Computed values

With HSE06 hybrid DFT, we obtain for a neutral Sr interstitial in Sr4SnO6 (R-3c) (44-atom cell, from the pure elements) (remark: doubtful: it includes the strain energy of another functional's geometry) a formation energy of 4.25 eV.

Calculations on a (010) slab of orthorhombic NiNaO₂ (Pmmn, no. 59) (11.3 Å thick layer) with r2SCAN meta-GGA yield a density of electronic states g(E) within roughly 0.2 eV on either side of the Fermi level of 0.244 states/eV per atom.

With SevenNet-l3i5+D3(BJ) (machine-learned potential), we obtain for Si replacing P (SiP) (next to 4 Al) in orthorhombic Al₂GaInP₄ (P222₁, no. 17) (1 out of 16) a ΔE_sub of 2.17 eV.

Calculations on Rh replacing Si (RhSi) (site 2 of 2) in monoclinic SiSe₂ (P2₁/c, no. 14) (1 out of 8) with r2SCAN+D3(BJ) yield a unit-cell parameter a of 6.320 Å, a cell length b of 16.71 Å, a lattice parameter c of 6.207 Å, an average distance from the dopant site to its 4 nearest neighbors of 2.406 Å and a relative change in mean atomic volume of -1.516 %.

With DFT (PBEsol), we obtain for a neutral P interstitial (Pᵢ) in monoclinic Al₂In₂N₃P (Pm, no. 6) (cell size N_atoms = 32) a density of electronic states g(E) within roughly 0.4 eV on either side of the Fermi level of 0.107 states/eV per atom.

With DFT (PBEsol), we obtain for the (11-20) surface of Co2AgAl4 (R-3m) (4.2 Å film) a density of electronic states g(E) within roughly 0.2 eV on either side of the Fermi level of 0.875 states/eV per atom, a spin polarization near EF of -24.49 % and a maximum site-projected spin moment of 1.352 μB.

Calculations on a (110) slab of α-ZrSi (6.6 Å thick layer) with DFT (PBEsol) yield a surface energy per unit area of 2.06 J/m^2.

With HSE12, we obtain for the (100) surface of TaPt5 (Cmmm) (9.8 Å film) a vacuum work function of 5.13 eV.

With r2SCAN+D3(BJ)-ATM+SOC, we obtain for a (0001) slab of Ni3Ti-type Pt₃Ti (15.7 Å thick layer) a density of electronic states g(E) within roughly 0.2 eV on either side of the Fermi level of 0.489 states/eV per atom.

Calculations on O replacing N (ON) (site 2 of 3) in orthorhombic CrMg₃N₄ (Pmn2₁, no. 31) (1 out of 16) with DFT (PBEsol) yield a net spin magnetisation per cell of 1 μB and a maximum site-projected spin moment of 0.655 μB.

With r2SCAN meta-GGA, we obtain for Ta substituting for Hf in HfMn (Fd-3m) (1 in 12) (remark: doubtful: two programs disagree under PBEsol) a maximum site-projected spin moment of 3.249 μB.

With DFT (PBEsol), we obtain for a (112̄0) slab of rhombohedral Si₄C (R3̄m, no. 166) (5.2 Å thick layer) a vacuum work function of 4.80 eV.